r²SCAN+U run on Ce7Y2Pt2Pa2O24 [Immm], (123) surface, on: cation finished: adsorption energy of NH3 on a metal or metalloid ion = -2.37 eV
r²SCAN+U run on cobalt(III) oxide (001) surface [No. 141] finished: adsorption energy of NH3 on a metal or metalloid ion = -1.23 eV
DFT-r2SCAN run on gallium vanadate (110) surface [No. 63], on: cation (remark: with the NH3 split) finished: adsorption energy of NH3 on a metal or metalloid ion = -2.20 eV
r²SCAN+U run on AgAuV2O6 (010) surface [No. 63], on: cation finished: adsorption energy of NH3 on a metal or metalloid ion = -0.79 eV
DFT-r2SCAN run on Li2MgPtTi2O8 [P43212], (001) surface, on: cation finished: adsorption energy of NH3 on a metal or metalloid ion = -1.93 eV
r²SCAN+U run on LiNi16IrO18 [P312], (11-24) surface, on: cation finished: adsorption energy of NH3 on a metal or metalloid ion = -1.85 eV
r²SCAN+U run on NiRh2O4 [Fd-3m], (101) surface, on: cation finished: adsorption energy of NH3 on a metal or metalloid ion = -1.57 eV
DFT-r2SCAN run on B-type lutetium oxide (20-1) surface finished: adsorption energy of NH3 on a metal or metalloid ion = -0.83 eV
DFT-r2SCAN run on rhombohedral zinc germanate (11-20) surface, on: cation (remark: with the NH3 split) finished: adsorption energy of NH3 on a metal or metalloid ion = -2.80 eV
DFT-r2SCAN run on HfTiO4 [Pca21], (100) surface, on: cation finished: adsorption energy of NH3 on a metal or metalloid ion = -1.61 eV
DFT-r2SCAN run on monoclinic barium bismuthate (31-1) surface [No. 12] (remark: with the NH3 split) finished: adsorption energy of NH3 on a metal or metalloid ion = -1.03 eV
r²SCAN+U run on titanium(III) oxide (130) surface [No. 71], on: cation finished: adsorption energy of NH3 on a metal or metalloid ion = -1.06 eV
r²SCAN+U run on cubic Cr3B7O13Br (110) surface finished: adsorption energy of NH3 on a metal or metalloid ion = -1.77 eV
DFT-r2SCAN run on YSb5O14 (100) surface [No. 4], on: cation finished: adsorption energy of NH3 on a metal or metalloid ion = -1.27 eV
r²SCAN+U run on HgMoO4 [C2/c], (110) surface, on: cation finished: adsorption energy of NH3 on a metal or metalloid ion = -1.23 eV
r²SCAN+U run on PdTi11O24 (001) surface [No. 47] finished: adsorption energy of NH3 on a metal or metalloid ion = -2.30 eV